DFT results

Within rev-vdW-DF2, cyclo[CH2CHCHCHCH2CHCHCH] adsorbed on Al-terminated θ-CuAl2(001) is found to have a d(C_ads–Al_surf), shortest of 2.17 Å and a longest C-C bond length in the adsorbate of 1.53 Å.

An ordered monolayer of the phosphonic acid C11H25O4P (R-PO(OH)2 → RPO3H* + H*, R = 11-hydroxyundecyl, H* on a surface anion) on clean α-Al₂O₃(0001) surface (3.41 molecules per nm², 2 per cell) was studied in rev-vdW-DF2 (remark: protons moved, so the layer isn't quite the equation's product; includes a rearrangement of the surface), where its count of tail torsion angles in the gauche state equals 0 per cell, its mean number of surface anchoring bonds equals 2 per molecule and its average adsorbate–substrate bond length d(O–Al) equals 1.79 Å.

Hf(NMe2)4 adsorbed on Si0.5Ge0.5(100)-(2×1), with one Cl on each dimer atom (coverage 0.82 per nm², intact) was studied in HSE06-D3//r2SCAN+rVV10 (remark: not checked against measurements; one random arrangement of the alloy; at best metastable, as a reacted form is lower in r2SCAN+rVV10), where its adsorption energy E_ads (negative = exothermic) equals -0.71 eV.

Within HSE06+rVV10 on r2SCAN+rVV10 geometries, a single Ni adatom on free-standing monolayer h-BN with one B monovacancy under 4% biaxial tensile strain (where it lands, in a periodic sheet of 71 atoms) is found to have a highest occupied eigenvalue aligned to the electrostatic vacuum potential on the atom's side of -6.51 eV and a lowest unoccupied molecular orbital (LUMO) energy with respect to the vacuum on the atom's side of the sheet of -4.74 eV.

The reaction O-[C3H9Si]* + MoCp2H2 → O-MoH(C5H5)2* + [C3H9Si]H (MoCp2H2 = bis(cyclopentadienyl)dihydridomolybdenum) at a full inhibitor layer of (dimethylamino)trimethylsilane (bound by SiMe3(NMe2) + H* → SiC3H9* + C2H7N; 2.8 per nm²) on amorphous SiO2 with 4.1 OH per nm² (1.45 nm² cell, gas at 10 Pa) was studied in transition-state theory on rev-vdW-DF2//r2SCAN+rVV10 (remark: not checked against measurements; a spectator ligand has slipped on or left its metal; one patch of a glass that a learned potential made; the slab has a lower form; with estimated vibrations), where its activation energy for reaction out of the adsorbed state from the Arrhenius equation at 250 °C equals 3.54 eV, its log10 k_fwd (k_fwd in s⁻¹, adsorbed reactant) at 250 °C equals -21.3, its decadic logarithm of the reverse reaction rate constant, k in s⁻¹, at 250 °C equals -3.2 and its log10 of the reactive sticking coefficient at 250 °C equals -34.5.

Within ωB97M-V//ωB97X-D3(BJ), the gas-phase dissociative ionization e⁻ + ZnHMe → ZnH + CH3⁺ + 2 e⁻ (remark: not checked against measurements) is found to have an E_th (thermochemical, 0 K) of 12.89 eV.

the gas-phase dissociative ionization e⁻ + ZnCl(hmds) → ZnCl + hmds⁺ (rearranged) + 2 e⁻ (hmds: bis(trimethylsilyl)amido) was studied in r2SCAN-D4//ωB97X-D3(BJ) (remark: not checked against measurements), where its E_th (thermochemical, 0 K) equals 9.52 eV.

Within r2SCAN-D4//PBE0-D3(BJ), the gas-phase reaction BH2(OEt) → BH2(OH) + C2H4 (remark: not checked against measurements) is found to have a ΔH(298 K) of reaction of 70.5 kJ/mol.